Computed values

Compound; Case; Method; Remark; Result
reaction Sc(MeCp)2* → Sc(MeCp)* + (MeCp)* on Al/Sc-terminated Al3Sc(111); -; harmonic transition-state theory on RPBE//rev-vdW-DF2; DFT didn't follow the whole path; "log10(kf/s⁻¹) at 200 °C 9.4; log10(kf/s⁻¹) at 300 °C 10.1; log10(kf/s⁻¹) at 400 °C 10.6; log₁₀(k_−1/s⁻¹), reverse step, per site with θ = 1 for each reacting adsorbate, T = 300 °C 7.0"
the reaction HCOOH* → HCOO* + H* on Mo(110) precovered with 2.3 (Cp) per nm²; 1.75 nm² cell; harmonic transition-state theory on RPBE//rev-vdW-DF2; -; "log10(kf/s⁻¹) at 200 °C 8.4; log10(kf/s⁻¹) at 300 °C 9.2; log10(kf/s⁻¹) at 400 °C 9.7; log₁₀(k_−1/s⁻¹), reverse step, per site with θ = 1 for each reacting adsorbate, T = 300 °C -1.6"
reaction Al(N(CH3)2)(dmap)* → Al(N(CH3)2)* + dmap* on Al-terminated θ-CuAl2(001); dmap: 1-dimethylamino-2-propoxide; harmonic transition-state theory on RPBE//rev-vdW-DF2; -; "log10(kf/s⁻¹) at 200 °C -2.2; log10(kf/s⁻¹) at 300 °C 0.5; log10(kf/s⁻¹) at 400 °C 2.4; log₁₀(k_−1/s⁻¹), reverse step, per site with θ = 1 for each reacting adsorbate, T = 300 °C 0.4"
fragmentation of adsorbed SiF3CH3 into CH3 and SiF3 adspecies on Si-terminated TiSi2(111), Strukturbericht C54; -; harmonic transition-state theory on RPBE//rev-vdW-DF2; the reactant is unbound in this method, so this means little; "log10(kf/s⁻¹) at 200 °C -8.0; log10(kf/s⁻¹) at 300 °C -4.6; log10(kf/s⁻¹) at 400 °C -2.2"
CH3N(CH)NH2* dissociation into CH3NCH* and NH2* on Ni(111); -; harmonic transition-state theory on rev-vdW-DF2; this method missed its lab check on barriers; "log10(kf/s⁻¹) at 200 °C 9.8; log10(kf/s⁻¹) at 300 °C 10.3; log10(kf/s⁻¹) at 400 °C 10.6; log₁₀(k_−1/s⁻¹), reverse step, per site with θ = 1 for each reacting adsorbate, T = 300 °C -2.7"
CH3CCHC* → CH2CCHC* + H* on Co(0001); -; harmonic transition-state theory on rev-vdW-DF2; this method missed its lab check on barriers; "log10(kf/s⁻¹) at 200 °C 9.3; log10(kf/s⁻¹) at 300 °C 9.9; log10(kf/s⁻¹) at 400 °C 10.3; log₁₀(k_−1/s⁻¹), reverse step, per site with θ = 1 for each reacting adsorbate, T = 300 °C 9.0"
CCH2CH2CCCH2CHC* → CCH2CH2CCCHCHC* + H* on Ru(0001); -; harmonic transition-state theory on optB88-vdW//rev-vdW-DF2; the same calculation in rev-vdW-DF2 missed its lab check on barriers; "log10(kf/s⁻¹) at 200 °C 6.2; log10(kf/s⁻¹) at 300 °C 7.4; log10(kf/s⁻¹) at 400 °C 8.3; log₁₀(k_−1/s⁻¹), reverse step, per site with θ = 1 for each reacting adsorbate, T = 300 °C 5.6"
the reaction cyclo[CCH(O)CH2CH2CCHCH2CH2]* + O* → cyclo[CCH(O)CH2CH2CCHCH2CH]* + OH* on Rh(211); -; harmonic transition-state theory on r2SCAN+rVV10//rev-vdW-DF2; "the same calculation in rev-vdW-DF2 missed its lab check on barriers; the slab's lower magnetic state isn't used"; "log10 of the forward reaction rate per site in s⁻¹ at unit coverages and 200 °C -3.6; log10 of the forward reaction rate per site in s⁻¹ at unit coverages and 300 °C -0.6; log10 of the forward reaction rate per site in s⁻¹ at unit coverages and 400 °C 1.5; log₁₀(k_−1/s⁻¹), reverse step, per site with θ = 1 for each reacting adsorbate, T = 300 °C -7.1"
the reaction SiHCH2CHCH2* → SiCH2CHCH2* + H* on Si-terminated NiSi2(111); -; harmonic transition-state theory on RPBE//rev-vdW-DF2; -; "log10(kf/s⁻¹) at 200 °C 5.9; log10(kf/s⁻¹) at 300 °C 7.1; log10(kf/s⁻¹) at 400 °C 8.0; log₁₀(k_−1/s⁻¹), reverse step, per site with θ = 1 for each reacting adsorbate, T = 300 °C 8.2"
Al(N(CH3)2)_ads → Al_ads + N(CH3)2_ads on Al3Ta(110) (Al termination); -; harmonic transition-state theory on RPBE//rev-vdW-DF2; -; "log10(kf/s⁻¹) at 200 °C 11.2; log10(kf/s⁻¹) at 300 °C 11.7; log10(kf/s⁻¹) at 400 °C 12.0; log₁₀(k_−1/s⁻¹), reverse step, per site with θ = 1 for each reacting adsorbate, T = 300 °C 7.7"
cleavage of the bond between Ti and the CH3CH(CH2)CH3 ligand in Ti(CH3CH(CH2)CH3)Br3* giving TiBr3* and CH3CH(CH2)CH3* on Al-terminated γ-TiAl(110); -; harmonic transition-state theory on rev-vdW-DF2; this method missed its lab check on barriers; "log10(kf/s⁻¹) at 200 °C 8.6; log10(kf/s⁻¹) at 300 °C 9.3; log10(kf/s⁻¹) at 400 °C 9.8; log₁₀(k_−1/s⁻¹), reverse step, per site with θ = 1 for each reacting adsorbate, T = 300 °C 9.7"
*MoBr4 + *SiI3 → *MoBr3 + *SiBrI3 on Si-terminated tetragonal-phase MoSi2(112); -; harmonic transition-state theory on optB88-vdW//rev-vdW-DF2; "the same calculation in rev-vdW-DF2 missed its lab check on barriers; close to its periodic image, so may depend on the cell's size; the path may rise further; only an estimate, as no saddle converged"; "log10 of the forward reaction rate per site in s⁻¹ at unit coverages and 200 °C -4.2; log10 of the forward reaction rate per site in s⁻¹ at unit coverages and 300 °C -1.3; log10 of the forward reaction rate per site in s⁻¹ at unit coverages and 400 °C 0.8; log₁₀(k_−1/s⁻¹), reverse step, per site with θ = 1 for each reacting adsorbate, T = 300 °C -3.9"